- a Si dangling bond (backed by three Si) with B in place of the Si near the interface of HfO2 on Si(001), 0.6 Å into the Si from interface 1, the upper (001) face of Si against HfO2: DFT (r2SCAN) (remark: one site in one model; not checked against measurements) passivation reaction energy (negative if exothermic) exchanging atoms with α-rhombohedral B and Si (Fermi level at mid-gap of Si) 0.63 eV
- a Si dangling bond (backed by two Ge and one O) with B in place of the Si near the interface of HfO2/SiO2 on Si0.75Ge0.25(001) strained to Si, 0.4 Å into the Si0.75Ge0.25 from interface 4, the lower (001) face of Si0.75Ge0.25 against SiO2: hybrid DFT (HSE06) (remark: one site in one model; not checked against measurements) passivation reaction energy (negative if exothermic) exchanging atoms with α-rhombohedral B and Si (Fermi level at mid-gap of Si0.75Ge0.25) -0.40 eV